Y3FeCu in P63/m
functional: DFT-PBE
magnetic moment: 0.03 Bohr magnetons per atom

Cr3S4(001) in C2/m, 15.5 Å film
functional: DFT-PBEsol
remark: not the ground state
magnetic moment: 1.07 Bohr magnetons per atom

LuFe2B2C in Fmmm
functional: DFT-PBE
magnetic moment: 0.51 Bohr magnetons per atom

L10 CoNi in P4/mmm, (110) surface, 6.9 Å film
functional: DFT-PBEsol
magnetic moment: 1.23 Bohr magnetons per atom

Co2Cu(10-10) in P-3m1, 10.7 Å film
functional: DFT-PBE
magnetic moment: 1.11 Bohr magnetons per atom

Ni3Fe, (111) film, about 8 Å thick, with Pt for the outermost Ni
functional: DFT-PBEsol
magnetic moment: 1.06 Bohr magnetons per atom

TiAu2, (001)-oriented film, about 13 Å thick
functional: LDA (VWN)
remark: doubtful
magnetic moment: 0.00 Bohr magnetons per atom

α-iron(001), 5.7 Å film
functional: DFT-PBE
magnetic moment: 2.73 Bohr magnetons per atom

Fe2CoNi(110) in Pmmm, 8.1 Å film
functional: DFT-PBEsol
magnetic moment: 1.87 Bohr magnetons per atom

IrCoAl2, (110) film, about 8 Å thick, with Ag for the outermost Al
functional: PW91
magnetic moment: 0.22 Bohr magnetons per atom

MnCoNi2B2(110) in Fmm2, 3.6 Å film
functional: DFT-PBEsol
remark: doubtful
magnetic moment: 0.75 Bohr magnetons per atom

NiAs-type CrSb in P63/mmc, (10-10) surface, 10.4 Å film
functional: DFT (LDA)
remark: doubtful: a reported test of magnetic order or of stability may not show what is said of it
magnetic moment: 1.47 Bohr magnetons per atom

fcc cobalt
functional: DFT-PBE
magnetic moment: 1.65 Bohr magnetons per atom
observed: saturation moment per atom = 1.7 μB (fcc, bulk phase value)

FeMnSSe(11-20) in R3m, 5.2 Å film
functional: WC
magnetic moment: 1.34 Bohr magnetons per atom

NaCl-type neodymium monoxide
functional: DFT-PBEsol
magnetic moment: 1.81 Bohr magnetons per atom

NiBr2 (nickel(II) bromide) in R-3m, two-dimensional crystal, 2 layers
functional: HSE03
magnetic moment: 0.67 Bohr magnetons per atom

NiIBr in R3m, two-dimensional crystal, 1 layer
functional: rev-vdW-DF2
magnetic moment: 0.67 Bohr magnetons per atom

W (tungsten), (110)-oriented film, about 11 Å thick, with Ti for the outermost W
functional: DFT (LDA)
magnetic moment: 0.00 Bohr magnetons per atom

Fe2Co3Ni3 in Pmmm
functional: DFT (LDA)
magnetic moment: 1.39 Bohr magnetons per atom

B20 manganese monogermanide(001), 7.0 Å film
functional: rSCAN
magnetic moment: 1.37 Bohr magnetons per atom

BaCo2As2 in I4/mmm
functional: DFT-PBE
magnetic moment: 0.08 Bohr magnetons per atom

L12 Pt3Mn(111) in Pm-3m, 9.1 Å film
functional: RPBE
magnetic moment: 1.13 Bohr magnetons per atom

cubic perovskite potassium nickel trifluoride
functional: r2SCAN+rVV10
magnetic moment: 0.40 Bohr magnetons per atom

HfTiTa2O8 in I4/mmm
functional: DFT-r2SCAN
magnetic moment: 0.10 Bohr magnetons per atom